DFT results

Task: estimate the SevenNet-l3i5 (machine-learned potential) result for Zr substituting for Mg in antifluorite Mg2Ge [Fm-3m] (1 in 16).
Answer: substitution energy 0.55 eV

Task: estimate the HSE06 hybrid DFT result for O(N) in tetragonal Ca4Sn2N [I41/amd] (1/4 substitution).
Answer: substitution energy -3.43 eV

Task: estimate the HSE06 hybrid DFT result for the (100) face of monoclinic InGa4Al [C2/m] (13.5 Å thick).
Answer: work function 3.98 eV

Task: estimate the HSE06 hybrid DFT result for Pb substituting for Al (site 1 of 2) in CaAl2O4 [P21/m] (1 in 8).
Answer: lattice constant a 5.739 Å, lattice constant b 3.823 Å, lattice constant c 7.194 Å, mean distance from the doped site to its 6 nearest neighbours 2.238 Å and change in volume per atom 7.130 %

Q: What does vdW-DF3-opt1 give for neutral Va(Nb) (site 4 of 4) in rhombohedral Nb4MoS10 [R3m] (45-atom simulation cell, with respect to the elemental phases) (remark: doubtful: it includes the strain energy of another functional's geometry)?
A: The defect formation energy is 5.54 eV.

Task: estimate the TM result for rhombohedral vanadium(III) sulfide [R-3c] (remark: doubtful: it includes the strain energy of another functional's geometry).
Answer: energy of formation -1.00 eV/atom

Q: What does HISS give for the (10-11) surface of LaY4Al2 [R-3m] (4.5 Å film) (remark: doubtful: it includes the strain energy of another functional's geometry)?
A: The surface energy is 1.32 J/m2.

Q: What does DFT-LDA give for the (11-20) face of trigonal ordered In0.75Al0.25As [P3m1] (8.4 Å thick) (remark: doubtful: it includes the strain energy of another functional's geometry)?
A: The surface energy is 0.59 J/m2.

Q: What does HSE06 hybrid DFT give for the (111) face of cubic Sc6Al2O [Fm-3m] (10.1 Å thick)?
A: The calculated band gap is 0.00 eV.

Task: estimate the DFT (PBEsol) result for the (311) face of Cu3Au-type Pt3Sn (3.6 Å thick).
Answer: surface energy 1.71 J/m2

Task: estimate the SCAN+rVV10 result for Co3Ni3GeSi5 [Pmm2].
Answer: density of states within about 0.4 eV of the Fermi level 0.280 states/eV per atom, spin polarisation near the Fermi level -30.85 % and largest spin moment on one atom 0.706 μB

Task: estimate the r2SCAN meta-GGA result for the (100) surface of Ba2AgO4 [I4/mmm] (10.3 Å film).
Answer: work function 4.35 eV

Q: What does PBEsol+D3(BJ) give for monoclinic Cu2AlGaSeTe3 [Cm] (remark: doubtful: it includes the strain energy of another functional's geometry)?
A: The energy of mixing from Cu2Ga2SeTe3 and Cu2Al2SeTe3 in the Cm structure is -1.554 meV/atom.

Q: What does DFT (PBEsol) give for rhombohedral iron(III) sulfide [R-3c]?
A: The volume is 13.1 Å³/atom.

Task: estimate the r2SCAN meta-GGA result for GaAlBi2 [R3m].
Answer: energy of formation -0.01 eV/atom

Q: What does DFT (PBEsol) give for a neutral P-on-S antisite in La3P2S [P-3m1] (54-atom cell)?
A: The density of states within about 0.4 eV of the Fermi level is 0.289 states/eV per atom.

Task: estimate the BEEF-vdW result for neutral Ge(Cu) (4-fold site) in tetragonal Y2Cu3GaGe4 [P-4m2] (periodic cell with 30 atoms).
Answer: density of states within about 0.4 eV of the Fermi level 0.336 states/eV per atom

Task: estimate the vdW-DF2 result for neutral Va(Ni) (site 4 of 5) in orthorhombic Ni5Cu7 [Pmm2] (periodic cell with 48 atoms).
Answer: density of states within about 0.4 eV of the Fermi level 0.994 states/eV per atom

Task: estimate the DFT-LDA result for a neutral Mn vacancy in RbMnCl3 [Pm-3m] (40-atom cell, from the pure elements) (remark: doubtful: it includes the strain energy of another functional's geometry).
Answer: defect formation energy 0.87 eV

Q: What does HSE06 hybrid DFT give for neutral Te(W) in triclinic W2TiMoTe8 [P1] (periodic cell with 24 atoms)?
A: The density of states within about 0.4 eV of the Fermi level is 0.395 states/eV per atom.

Task: estimate the OFR2 result for monoclinic La2FeCoCGe2 [Cm].
Answer: calculated band gap 0.00 eV

Task: estimate the PBEsol+DMFT result for tetragonal Ru2PO5 [I41/amd].
Answer: largest lasting moment of a d shell in the paramagnet 0.062 μB, largest instantaneous moment of a d shell 1.101 μB and mass enhancement of the quasiparticles 1.255

Task: estimate the r2SCAN meta-GGA result for Ti(Ge) (site 2 of 3) in triclinic CaGe2O5 [P-1] (1/12 substitution).
Answer: substitution energy -4.70 eV

Q: What does HSE06 hybrid DFT give for As(P) in orthorhombic IrPTe [Pbca] (1/8 substitution)?
A: The calculated widest gap near the Fermi level is 1.563 eV and the calculated gap between filled and empty levels is 1.563 eV.

Q: What does BLYP give for the (11-20) face of AlB2-type chromium diboride (7.4 Å thick)?
A: The density of states within about 0.2 eV of the Fermi level is 0.582 states/eV per atom, the spin polarisation near the Fermi level is -10.24 % and the largest spin moment on one atom is 0.563 μB.

Task: estimate the HSE06 hybrid DFT result for the (100) face of tetragonal CrSnO4 [I-4m2] (3.8 Å thick).
Answer: calculated band gap 2.27 eV

Task: estimate the BEEF-vdW result for the (110) face of orthorhombic IrPdSi2 [Pmc21] (9.0 Å thick).
Answer: work function 4.78 eV

Task: estimate the PET-MAD-S 1.6 (machine-learned potential) result for neutral Pb(i) in monoclinic SrCaPb2Te4 [P2/m] (32-atom simulation cell, with respect to the elemental phases).
Answer: defect formation energy 2.48 eV

Q: What does WC give for neutral Li(i) in trigonal ordered Ga0.125Al0.875P [P3m1] (48-atom simulation cell, with respect to the elemental phases) (remark: doubtful: it includes the strain energy of another functional's geometry)?
A: The defect formation energy is 0.45 eV.

Task: estimate the SCAN result for neutral Va(Ge) in tetragonal La2Fe2GeSi [P4mm] (periodic cell with 24 atoms).
Answer: density of states within about 0.4 eV of the Fermi level 0.896 states/eV per atom

Task: estimate the DFT-LDA result for the (110) face of cubic Y2ZnIn [Fm-3m] (7.7 Å thick) (remark: doubtful).
Answer: density of states within about 0.2 eV of the Fermi level 0.903 states/eV per atom

Q: What does r2SCAN meta-GGA give for trigonal LiSrZnF6 [P312]?
A: The volume is 13.3 Å³/atom.